DFT results

| Compound | Space group | System | Functional | Remark | Result |
|---|---|---|---|---|---|
| gaseous Rh(OAc)2 | - | name: bis(acetato)rhodium | ωB97M-V//ωB97X-D3(BJ) | - | weight of Rh-centered 4d orbitals in the relaxed anion's excess-electron orbital 80 %; weight of Rh-centered 5s orbitals in the relaxed anion's excess-electron orbital 16 %; RMS radius of the excess-electron orbital in the relaxed anion 1.3 angstrom |
| amorphous multicomponent oxide with In, Ga and Zn cations in a mole ratio of 1:1:2 | - | Zn atom (bonded to 4 O; 3.83 Å from the defect) at interstitial H (charge -1; as a hydroxyl; nearest metals Zn at 2.3 Å, In at 2.5 Å, In at 2.8 Å, Zn at 2.8 Å and Ga at 3.1 Å) | LAK on r2SCAN geometries | such values missed their lab check; a learned potential made the glass; it may ionize in a larger cell; metals trap two of the electrons, and in HSE06 such forms are almost never as stable as charge +1; includes a lasting rearrangement of the glass | C_Q(⁶⁷Zn) 23.4 MHz |
| isolated neutral B–Ge atom pair | - | ΔE = E_pair − ΣE_atom, lowest electronic state identified | scalar-relativistic r2SCAN | not checked against measurements | E_int at R = 0.35 Å 926.6 eV; E_int at R = 0.4 Å 670.9 eV; E_int at R = 0.45 Å 486.6 eV; E_int at R = 0.5 Å 354.1 eV; E_int at R = 0.6 Å 194.6 eV; E_int at R = 0.7 Å 113.8 eV |
| polar orthorhombic ZrO₂ | - | fluorine-on-oxygen substitution (FO), at the 4a Wyckoff position with 3 Zr + 1 O neighbours, average distance 2.23 Å | r2SCAN | - | QTAIM charge of the F atom with the defect in the +1 charge state -0.82 e |
| monoclinic HfO₂ | - | lithium-on-hafnium substitution (LiHf), charge -2, spin 1/2, about C1 symmetry, nucleus: O with 3 Hf at 2.03 to 2.16 Å, 2.8 Å from the atom with the most spin | HSE06 | this charge is never the stable one | net p-electron spin within the atom's projector augmented-wave sphere 0.032 electrons |
| amorphous SiO2 | - | reaction Si-O + H2 → Si-H + H-O of one molecule with one Si-O bond, at one 1.64 Å bond picked for a low product, with the attacked Si bonded to 4 O, and the leaving O to 2 Si at an angle of 157° to the bond | transition-state theory on r2SCAN+rVV10 | not checked against measurements; a learned potential made the glass; may be several orders of magnitude too high; no tunnelling or back reaction | common logarithm of the rate constant in s⁻¹ at T = 25 °C, given a molecule neighboring the bond -25.6; log₁₀ of the pseudo-first-order rate constant per bond in s⁻¹, in equilibrium with gas at 1 bar and 25 °C -34.2 |
| pre-reaction complex of the gas-phase reaction MoO₂Br₂ + Si(OCH₃)(OSiH₃)₃ → MoO₂(CH₃O)Br + SiBr(OSiH₃)₃ | - | singlet; second reactant: a molecular model of a methoxy group; surface modeled: silica | ωB97X-D3(BJ) | - | molar entropy at 298 K and 1 bar referenced to the isolated reactants -225.4 J/(mol K); length of the extra molybdenum-oxygen bond connecting the two reaction partners 2.41 angstrom; Mo–O Mayer BO (additional inter-reactant bond) 0.17; sum of Hirshfeld atomic charges Σq over the fragment from reactant 1 -0.13 e |
| isolated neutral Li–Tc atom pair | - | lowest of the calculated electronic states | scalar-relativistic r2SCAN | - | highest occupied orbital eigenvalue ε_H at 0.8 Å -5.11 eV; highest occupied orbital eigenvalue ε_H at 0.9 Å -4.87 eV; highest occupied orbital eigenvalue ε_H at 1 Å -4.62 eV; highest occupied orbital eigenvalue ε_H at 1.1 Å -4.39 eV; highest occupied orbital eigenvalue ε_H at 1.2 Å -4.18 eV; highest occupied orbital eigenvalue ε_H at 1.3 Å -4.03 eV |
| α-GeTe | - | titanium-on-germanium substitution (TiGe) | r2SCAN+rVV10 | the spin is unsure | no. of unpaired e⁻ (charge +2) 0.0; no. of unpaired e⁻ (charge +1) 1; no. of unpaired e⁻ (charge 0) 2; m_loc(Ti), q = +1, PAW-sphere projection 1.03 Bohr magnetons; m_loc(Ti), q = 0, PAW-sphere projection 1.55 Bohr magnetons |
| a-In₂O₃ | - | In atom (bonded to 5 O at 2.09 to 2.32 Å), quenched structure 2, no defects | r2SCAN with semicore states | such values missed their lab check, which had only other elements; a learned potential made the glass | ¹¹⁵In quadrupole coupling C_Q (eQV_zz/h) 280 MHz |
| ZrB12 | Fm-3m | r2SCAN structure | HSE06 + Boltzmann transport with a constant relaxation time | the same calculation in r2SCAN missed its lab check on Hall coefficients for a constant mean free path | weak-field ordinary Hall coefficient at 295 K -2.42 ×10⁻¹⁰ m³/C |
| amorphous In-Ga-Zn oxide (In:Ga:Zn = 3:2:1) | - | Ga atom (bonded to 4 O; 3.82 Å from the defect) at an O vacancy holding one H (charge +1; as H on metal; the missing O was bonded to 3 In and 1 Ga; nearest metals Ga at 2.1 Å, In at 2.2 Å, In at 2.3 Å, In at 2.6 Å and Zn at 3.6 Å) | r2SCAN | not checked against measurements; a learned potential made the glass; without the cell's charged background, about 0.2 eV higher per unit of positive charge; with the core hole its sign may differ | initial-state Ga 1s core-level binding energy shift relative to the Ga average in the defect-free film 0.67 eV; Ga 1s binding energy shift without final-state effects, relative to the same atom in the absence of the defect -0.10 eV |